[r2SCAN, from the optical spectrum] tetragonal Mo9NiSi6 (space group I-42m): conduction-electron plasma energy = 2.20 eV
[r2SCAN, from the optical spectrum] monoclinic S2SeZr2 (space group C2/m): conduction-electron plasma energy = 3.64 eV